Relaxed structures from a DFT study of SiH2(NEt2)2 adsorbed on bare Pd(111)

They can include metastable forms and reference structures, such as a clean host or a free molecule. Learned potentials proposed many of the starting structures, and made any amorphous part.

A slab (C8H22N2Pd100Si), relaxed in rev-vdW-DF2 with the first 50 atoms held:
133
Lattice="13.844 0 0 -6.922 11.9893 0 0 0 31.2015" pbc="T T F"
Pd 0 1.599 5.032
Pd 2.769 1.599 5.032
Pd 5.538 1.599 5.032
Pd 8.307 1.599 5.032
Pd 11.076 1.599 5.032
Pd -1.384 3.997 5.032
Pd 1.385 3.997 5.032
Pd 4.154 3.997 5.032
Pd 6.923 3.997 5.032
Pd 9.692 3.997 5.032
Pd -2.769 6.395 5.032
Pd 0 6.395 5.032
Pd 2.769 6.395 5.032
Pd 5.538 6.395 5.032
Pd 8.307 6.395 5.032
Pd -4.153 8.793 5.032
Pd -1.384 8.793 5.032
Pd 1.385 8.793 5.032
Pd 4.154 8.793 5.032
Pd 6.923 8.793 5.032
Pd -5.538 11.19 5.032
Pd -2.769 11.19 5.032
Pd 0 11.19 5.032
Pd 2.769 11.19 5.032
Pd 5.538 11.19 5.032
Pd 1.385 0.8 7.293
Pd 4.154 0.8 7.293
Pd 6.923 0.8 7.293
Pd 9.692 0.8 7.293
Pd 12.46 0.8 7.293
Pd 0 3.198 7.293
Pd 2.769 3.198 7.293
Pd 5.538 3.198 7.293
Pd 8.307 3.198 7.293
Pd 11.075 3.198 7.293
Pd -1.384 5.595 7.293
Pd 1.385 5.595 7.293
Pd 4.154 5.595 7.293
Pd 6.923 5.595 7.293
Pd 9.692 5.595 7.293
Pd -2.769 7.994 7.293
Pd 0 7.994 7.293
Pd 2.769 7.994 7.293
Pd 5.538 7.994 7.293
Pd 8.307 7.994 7.293
Pd -4.153 10.391 7.293
Pd -1.384 10.391 7.293
Pd 1.385 10.391 7.293
Pd 4.154 10.391 7.293
Pd 6.923 10.391 7.293
Pd -1.368 2.387 9.536
Pd 1.401 2.389 9.539
Pd 4.17 2.389 9.54
Pd 6.938 2.39 9.541
Pd 9.705 2.394 9.543
Pd -2.754 4.785 9.537
Pd 0.018 4.788 9.532
Pd 2.786 4.789 9.539
Pd 5.554 4.786 9.538
Pd -4.143 7.184 9.54
Pd -1.369 7.186 9.534
Pd 1.402 7.189 9.538
Pd 4.168 7.188 9.537
Pd 6.936 7.185 9.534
Pd -5.517 9.583 9.541
Pd -2.758 9.58 9.546
Pd 0.015 9.585 9.54
Pd 2.782 9.586 9.539
Pd 5.55 9.585 9.532
Pd -6.906 11.979 9.539
Pd -4.135 11.982 9.54
Pd -1.368 11.98 9.54
Pd 1.399 11.983 9.541
Pd 4.166 11.981 9.537
Pd 8.326 4.792 9.554
Pd 0.038 1.578 11.811
Pd 2.804 1.579 11.813
Pd 5.57 1.579 11.813
Pd 8.338 1.578 11.812
Pd 11.111 1.571 11.803
Pd -1.342 3.972 11.795
Pd 1.424 3.977 11.805
Pd 4.183 3.976 11.812
Pd 6.943 3.971 11.815
Pd 9.725 3.981 11.831
Pd -2.731 6.378 11.796
Pd 0.039 6.381 11.8
Pd 2.799 6.376 11.811
Pd 5.556 6.376 11.8
Pd 8.32 6.376 11.831
Pd -4.116 8.772 11.83
Pd -1.342 8.776 11.81
Pd 1.419 8.777 11.813
Pd 4.177 8.776 11.807
Pd 6.941 8.789 11.786
Pd -5.503 11.176 11.81
Pd -2.732 11.175 11.813
Pd 0.033 11.172 11.814
Pd 2.799 11.172 11.813
Pd 5.568 11.176 11.808
H -3.948 8.174 13.832
H 10.172 4.068 13.885
H 7.898 6.826 13.856
H -1.219 3.925 14.111
H -1.065 5.673 14.449
H 7.189 9.158 14.389
H 9.459 1.778 14.529
H 5.834 8.031 14.616
C -0.961 4.67 14.894
H -2.088 9.325 14.912
H 11.142 2.052 15.014
C 9.881 3.844 14.969
H 8.801 4.068 15.014
C 7.757 7.113 14.958
C 6.823 8.319 15.007
C -4.007 8.369 14.964
H -4.548 9.327 15.046
H 0.097 4.51 15.149
C 10.103 2.355 15.213
H 7.267 6.246 15.427
H -1.999 7.609 15.353
C -2.59 8.529 15.484
N 9.059 7.305 15.561
N 10.571 4.733 15.882
H 6.701 8.677 16.042
C -1.849 4.505 16.125
H 9.849 2.085 16.25
H -1.7 3.495 16.548
H -2.576 8.807 16.548
Si 9.683 6.037 16.599
H -1.528 5.214 16.904
H 8.43 5.476 17.178
H -3.251 6.627 17.614

A slab (C8H22N2Pd100Si), relaxed in vdW-DF2 with the first 50 atoms held:
133
Lattice="14.4602 0 0 -7.2301 12.5229 0 0 0 32.5903" pbc="T T F"
Pd 0 1.671 5.256
Pd 2.892 1.671 5.256
Pd 5.784 1.671 5.256
Pd 8.676 1.671 5.256
Pd 11.569 1.671 5.256
Pd -1.445 4.175 5.256
Pd 1.447 4.175 5.256
Pd 4.339 4.175 5.256
Pd 7.231 4.175 5.256
Pd 10.123 4.175 5.256
Pd -2.892 6.68 5.256
Pd 0 6.68 5.256
Pd 2.892 6.68 5.256
Pd 5.784 6.68 5.256
Pd 8.676 6.68 5.256
Pd -4.338 9.184 5.256
Pd -1.445 9.184 5.256
Pd 1.447 9.184 5.256
Pd 4.339 9.184 5.256
Pd 7.231 9.184 5.256
Pd -5.784 11.688 5.256
Pd -2.892 11.688 5.256
Pd 0 11.688 5.256
Pd 2.892 11.688 5.256
Pd 5.784 11.688 5.256
Pd 1.447 0.836 7.618
Pd 4.339 0.836 7.618
Pd 7.231 0.836 7.618
Pd 10.123 0.836 7.618
Pd 13.015 0.836 7.618
Pd 0 3.34 7.618
Pd 2.892 3.34 7.618
Pd 5.784 3.34 7.618
Pd 8.676 3.34 7.618
Pd 11.569 3.34 7.618
Pd -1.445 5.844 7.618
Pd 1.447 5.844 7.618
Pd 4.339 5.844 7.618
Pd 7.231 5.844 7.618
Pd 10.123 5.844 7.618
Pd -2.892 8.349 7.618
Pd 0 8.349 7.618
Pd 2.892 8.349 7.618
Pd 5.784 8.349 7.618
Pd 8.676 8.349 7.618
Pd -4.338 10.854 7.618
Pd -1.445 10.854 7.618
Pd 1.447 10.854 7.618
Pd 4.339 10.854 7.618
Pd 7.231 10.854 7.618
Pd -1.428 2.492 9.955
Pd 1.464 2.494 9.961
Pd 4.356 2.494 9.961
Pd 7.248 2.495 9.962
Pd 10.137 2.498 9.962
Pd -2.878 4.998 9.957
Pd 0.02 5.001 9.952
Pd 2.91 5.001 9.96
Pd 5.801 4.997 9.958
Pd 8.695 5.003 9.972
Pd -4.328 7.503 9.959
Pd -1.43 7.506 9.955
Pd 1.464 7.508 9.959
Pd 4.353 7.507 9.957
Pd 7.245 7.503 9.953
Pd -5.763 10.01 9.959
Pd -2.878 10.007 9.965
Pd 0.016 10.01 9.961
Pd 2.906 10.012 9.96
Pd 5.797 10.011 9.954
Pd -7.213 12.512 9.961
Pd -4.319 12.514 9.962
Pd -1.429 12.512 9.962
Pd 1.462 12.515 9.961
Pd 4.352 12.513 9.958
Pd 0.043 1.644 12.336
Pd 2.932 1.645 12.338
Pd 5.822 1.645 12.338
Pd 8.713 1.645 12.337
Pd 11.61 1.638 12.326
Pd -1.398 4.144 12.308
Pd 4.373 4.149 12.336
Pd 7.257 4.145 12.338
Pd 1.489 4.151 12.332
Pd 10.162 4.155 12.349
Pd -2.849 6.661 12.317
Pd 0.044 6.662 12.325
Pd 2.926 6.657 12.336
Pd 5.806 6.657 12.321
Pd 8.695 6.656 12.348
Pd -4.295 9.159 12.341
Pd -1.401 9.163 12.339
Pd 1.484 9.165 12.338
Pd 4.369 9.164 12.332
Pd 7.257 9.177 12.306
Pd -5.742 11.667 12.336
Pd -2.851 11.666 12.34
Pd 0.038 11.666 12.34
Pd 2.928 11.667 12.338
Pd 5.821 11.669 12.334
H 8.269 7 14.614
H 10.544 4.181 14.691
H -4.124 8.262 14.689
H -1.451 4.266 14.84
H 9.885 1.853 15.29
H -1.424 5.985 15.261
H 7.453 9.278 15.269
H 6.141 8.103 15.353
C -1.238 4.979 15.647
C 10.248 3.937 15.74
C 8.084 7.214 15.698
H 11.545 2.163 15.798
H 9.17 4.125 15.786
C 7.096 8.392 15.801
C -4.274 8.492 15.77
H -4.843 9.426 15.793
H -0.175 4.89 15.887
H -2.402 9.544 15.87
C 10.502 2.436 15.979
H 7.61 6.319 16.107
N 9.375 7.418 16.378
H -2.257 7.857 16.356
C -2.902 8.737 16.412
N 10.906 4.841 16.699
H 6.925 8.658 16.847
C -2.095 4.688 16.896
H 10.242 2.158 17.004
H -1.876 3.674 17.25
Si 9.98 6.134 17.42
H -2.995 9.033 17.458
H -1.799 5.367 17.7
H 8.736 5.549 17.96
H -3.608 6.714 18.457

A slab (C8H22N2Pd100Si), relaxed in rev-vdW-DF2 with the first 50 atoms held:
133
Lattice="13.844 0 0 -6.922 11.9893 0 0 0 31.2015" pbc="T T F"
Pd 0 1.599 5.032
Pd 2.769 1.599 5.032
Pd 5.538 1.599 5.032
Pd 8.307 1.599 5.032
Pd 11.076 1.599 5.032
Pd -1.384 3.997 5.032
Pd 1.385 3.997 5.032
Pd 4.154 3.997 5.032
Pd 6.923 3.997 5.032
Pd 9.692 3.997 5.032
Pd -2.769 6.395 5.032
Pd 0 6.395 5.032
Pd 2.769 6.395 5.032
Pd 5.538 6.395 5.032
Pd 8.307 6.395 5.032
Pd -4.153 8.793 5.032
Pd -1.384 8.793 5.032
Pd 1.385 8.793 5.032
Pd 4.154 8.793 5.032
Pd 6.923 8.793 5.032
Pd -5.538 11.19 5.032
Pd -2.769 11.19 5.032
Pd 0 11.19 5.032
Pd 2.769 11.19 5.032
Pd 5.538 11.19 5.032
Pd 1.385 0.8 7.293
Pd 4.154 0.8 7.293
Pd 6.923 0.8 7.293
Pd 9.692 0.8 7.293
Pd 12.46 0.8 7.293
Pd 0 3.198 7.293
Pd 2.769 3.198 7.293
Pd 5.538 3.198 7.293
Pd 8.307 3.198 7.293
Pd 11.075 3.198 7.293
Pd -1.384 5.595 7.293
Pd 1.385 5.595 7.293
Pd 4.154 5.595 7.293
Pd 6.923 5.595 7.293
Pd 9.692 5.595 7.293
Pd -2.769 7.994 7.293
Pd 0 7.994 7.293
Pd 2.769 7.994 7.293
Pd 5.538 7.994 7.293
Pd 8.307 7.994 7.293
Pd -4.153 10.391 7.293
Pd -1.384 10.391 7.293
Pd 1.385 10.391 7.293
Pd 4.154 10.391 7.293
Pd 6.923 10.391 7.293
Pd -1.368 2.391 9.541
Pd 1.399 2.389 9.537
Pd 4.165 2.389 9.538
Pd 6.931 2.388 9.53
Pd 0.012 4.79 9.544
Pd 2.781 4.791 9.534
Pd 5.547 4.792 9.533
Pd 1.389 7.186 9.541
Pd 4.165 7.188 9.535
Pd -5.528 9.582 9.536
Pd -2.757 9.58 9.533
Pd 0.008 9.581 9.537
Pd 2.775 9.582 9.536
Pd 5.545 9.582 9.532
Pd -6.912 11.981 9.534
Pd -4.14 11.98 9.538
Pd -1.371 11.979 9.536
Pd 1.396 11.982 9.533
Pd 4.159 11.986 9.53
Pd 9.701 2.413 9.574
Pd 8.327 4.79 9.571
Pd 11.083 4.776 9.568
Pd -1.38 7.18 9.553
Pd 6.943 7.181 9.555
Pd 9.699 7.173 9.568
Pd 11.114 1.541 11.8
Pd 0.042 1.566 11.809
Pd 2.799 1.573 11.813
Pd 5.553 1.566 11.81
Pd 8.317 1.552 11.803
Pd -1.317 3.936 11.825
Pd 1.437 3.964 11.81
Pd 4.17 3.973 11.805
Pd 6.905 3.954 11.777
Pd 0.074 6.392 11.837
Pd 2.791 6.378 11.803
Pd 5.509 6.389 11.812
Pd -4.125 8.811 11.791
Pd -1.354 8.794 11.814
Pd 1.409 8.782 11.812
Pd 4.161 8.784 11.81
Pd 6.908 8.822 11.809
Pd -5.514 11.178 11.807
Pd -2.743 11.179 11.809
Pd 0.024 11.171 11.81
Pd 2.787 11.165 11.808
Pd 5.557 11.177 11.801
Pd 9.713 3.915 11.931
Pd -2.731 6.378 11.869
Pd 8.236 6.424 11.879
H -1.302 5.566 12.649
H 7.981 6.35 13.537
Si 9.691 6.058 13.651
H 10.755 1.775 14.04
H 7.557 4.224 14.122
N 9.661 4.314 14.161
H -1.475 8.429 14.191
H -2.102 4.111 14.331
H 8.344 8.306 14.521
H 8.342 2.737 14.641
H -4.024 9.251 14.709
C 8.376 3.832 14.752
C 10.848 3.78 14.887
C 10.883 2.267 15.029
N -3.812 7.146 14.954
C -4.581 8.388 15.123
H -1.968 6.209 15.284
C -1.6 8.32 15.288
H 11.863 1.963 15.423
C -2.492 7.121 15.607
H 10.107 1.877 15.703
H -0.602 8.17 15.725
H -2.004 9.266 15.677
H 10.888 4.242 15.891
C 8.153 4.246 16.204
H 8.207 5.339 16.318
H 7.153 3.915 16.518
C -4.955 8.66 16.579
H 8.276 9.571 16.635
H -2.626 7.037 16.702
H 8.886 3.792 16.886
H 8.306 7.825 16.997
H -4.069 8.813 17.212

A slab (C8H22N2Pd100Si), relaxed in vdW-DF2 with the first 50 atoms held:
133
Lattice="14.4602 0 0 -7.2301 12.5229 0 0 0 32.5903" pbc="T T F"
Pd 0 1.671 5.256
Pd 2.892 1.671 5.256
Pd 5.784 1.671 5.256
Pd 8.676 1.671 5.256
Pd 11.569 1.671 5.256
Pd -1.445 4.175 5.256
Pd 1.447 4.175 5.256
Pd 4.339 4.175 5.256
Pd 7.231 4.175 5.256
Pd 10.123 4.175 5.256
Pd -2.892 6.68 5.256
Pd 0 6.68 5.256
Pd 2.892 6.68 5.256
Pd 5.784 6.68 5.256
Pd 8.676 6.68 5.256
Pd -4.338 9.184 5.256
Pd -1.445 9.184 5.256
Pd 1.447 9.184 5.256
Pd 4.339 9.184 5.256
Pd 7.231 9.184 5.256
Pd -5.784 11.688 5.256
Pd -2.892 11.688 5.256
Pd 0 11.688 5.256
Pd 2.892 11.688 5.256
Pd 5.784 11.688 5.256
Pd 1.447 0.836 7.618
Pd 4.339 0.836 7.618
Pd 7.231 0.836 7.618
Pd 10.123 0.836 7.618
Pd 13.015 0.836 7.618
Pd 0 3.34 7.618
Pd 2.892 3.34 7.618
Pd 5.784 3.34 7.618
Pd 8.676 3.34 7.618
Pd 11.569 3.34 7.618
Pd -1.445 5.844 7.618
Pd 1.447 5.844 7.618
Pd 4.339 5.844 7.618
Pd 7.231 5.844 7.618
Pd 10.123 5.844 7.618
Pd -2.892 8.349 7.618
Pd 0 8.349 7.618
Pd 2.892 8.349 7.618
Pd 5.784 8.349 7.618
Pd 8.676 8.349 7.618
Pd -4.338 10.854 7.618
Pd -1.445 10.854 7.618
Pd 1.447 10.854 7.618
Pd 4.339 10.854 7.618
Pd 7.231 10.854 7.618
Pd 7.243 2.492 9.946
Pd 5.796 5.005 9.947
Pd -2.877 10.009 9.944
Pd 4.344 12.517 9.947
Pd -1.428 2.497 9.957
Pd 1.462 2.495 9.957
Pd 4.353 2.494 9.958
Pd 10.133 2.527 10.002
Pd 0.015 5.004 9.963
Pd 2.906 5.004 9.953
Pd 8.702 5.007 9.999
Pd 11.575 4.992 9.997
Pd -1.452 7.493 9.988
Pd 1.447 7.502 9.962
Pd 4.353 7.507 9.953
Pd 7.266 7.494 9.987
Pd 10.132 7.49 9.997
Pd -5.775 10.011 9.95
Pd 0.009 10.003 9.956
Pd 2.898 10.004 9.956
Pd 5.793 10.004 9.951
Pd -7.221 12.514 9.954
Pd -4.323 12.514 9.958
Pd -1.428 12.511 9.955
Pd 1.462 12.514 9.952
Pd 0.051 1.633 12.332
Pd 2.93 1.644 12.338
Pd 5.805 1.63 12.334
Pd 8.686 1.606 12.327
Pd 11.619 1.591 12.316
Pd -1.366 4.101 12.341
Pd 1.512 4.137 12.33
Pd 4.363 4.149 12.327
Pd 7.213 4.123 12.284
Pd 2.917 6.661 12.325
Pd 5.763 6.669 12.325
Pd -4.301 9.223 12.29
Pd -1.416 9.182 12.331
Pd 1.472 9.167 12.338
Pd 4.351 9.169 12.333
Pd 7.22 9.22 12.329
Pd -5.755 11.68 12.332
Pd -2.857 11.68 12.331
Pd 0.03 11.661 12.333
Pd 2.915 11.651 12.332
Pd 5.808 11.67 12.324
Pd 0.076 6.679 12.374
Pd 8.622 6.715 12.427
Pd 10.153 4.051 12.461
Pd -2.892 6.65 12.459
H -1.351 5.794 13.077
H 8.557 6.61 14.216
Si 10.146 6.329 14.32
H 11.312 2.033 14.751
H 8.024 4.45 14.829
N 10.136 4.582 14.837
H -1.561 8.84 14.874
H -2.232 4.396 14.996
H 8.835 8.581 15.272
H 8.832 2.994 15.358
C 8.844 4.081 15.45
H -4.188 9.554 15.503
C 11.356 4.062 15.56
N -3.888 7.441 15.598
C 11.42 2.536 15.719
H -2.001 6.554 15.862
C -4.709 8.658 15.859
C -1.673 8.676 15.953
H 12.396 2.267 16.128
C -2.537 7.429 16.23
H 10.654 2.15 16.394
H -0.677 8.526 16.376
H -2.093 9.581 16.394
H 11.406 4.527 16.553
C 8.611 4.503 16.913
H 8.609 5.589 17.018
H 7.639 4.125 17.237
H -2.65 7.299 17.314
C -5.08 8.825 17.346
H 8.743 9.704 17.462
H 9.368 4.095 17.587
H 8.834 7.952 17.711
H -4.199 8.966 17.974
